DFT results

crystal; space group; system; theory; remark; heat of formation [eV atom⁻¹]
Sn2SrTe3; Pmc2_1, No. 26; -; r2SCAN+rVV10; doubtful: it includes the strain energy of another functional's geometry; -0.79
Be2Ge2PSbAs2; C2; -; DFT (PBEsol); -; -0.11
ZnSnAsSb; Cc; -; AM05; -; -0.01
Zr8C4N; R-3m, No. 166; -; r2SCAN meta-GGA; -; -1.04
CaLa2Ag6; P6/mmm; -; vdW-DF2; doubtful: it includes the strain energy of another functional's geometry; -0.32
In2IrLa; Cmcm, No. 63; -; BEEF-vdW; doubtful: it includes the strain energy of another functional's geometry; -0.55
RhPoBr; C2/m, No. 12; ultrathin sheet, number of layers: 1; r2SCAN+D3(BJ); -; -0.42
GaAl5AgSr; P4mm, No. 99; -; HSE06 hybrid DFT; -; -0.22